First-principles data

Compound; Symmetry; System; Method; Remark; Result
Mo4NiNb3; P4/mmm, No. 123; -; HSEsol; -; density of states within about 0.2 eV of the Fermi energy 0.560 states/eV per atom
pyrite-type SnN2; -; -; PET-OMAD-S (machine-learned potential); -; V/N 10.9 Å^3/atom
Pb2SnCGe2; I-4m2, No. 119; -; PBEsol; without LO-TO splitting; maximum zone-center phonon frequency (no LO-TO splitting) 406 cm⁻¹
Al2GaN3; Immm, No. 71; at 4 GPa; r²SCAN; -; "longest Al bond length in the first coordination shell 2.043 Å; relative change in volume ΔV/V_0 -1.442 %"
rhombohedral AlBiO3; R3c, No. 161; -; WC; -; formation energy from the elements -2.15 eV atom⁻¹
V5Ru; Cmmm; -1.5% biaxial strain in the (100) plane; PET-OMAD-S (machine-learned potential); -; "elastic strain energy 5.007 meV/atom; mean in-plane normal stress in the tension-positive convention -4.284 GPa"
AlPt2Sc3; Immm, No. 71; under biaxial strain of -2% in the (001) plane; r²SCAN; -; "density of states within about 0.2 eV of the Fermi energy 0.580 states/eV per atom; elastic strain energy 8.068 meV/atom; mean in-plane normal stress in the tension-positive convention -3.633 GPa"
LaSbAs; P-6m2, No. 187; -; optB88-vdW; -; formation energy from the elements -0.70 eV atom⁻¹
NiZr3N; Cmcm, No. 63; -; r²SCAN; -; "density of states within about 0.4 eV of the Fermi energy 0.566 states/eV per atom; highest Γ-point phonon frequency of the simulation cell 487.6 cm⁻¹"
Rb2Ca2SbBi; P4mm; -1.5% uniaxial strain along [100]; HISS+SOC; -; calculated minimum direct band gap 1.606 eV
OsMn2Si; F-43m, No. 216; -; HSE06; not the ground state; V/N 13.7 Å^3/atom
RhMgSi; P-62m, No. 189; -; PBEsol; -; "density ρ 5.715 g/cm³; average nearest-neighbor distance 2.504 Å; unit cell dimension a 6.270 Å; c 3.976 Å; average distance from the Si site to its 12 nearest neighbors 2.760 Å"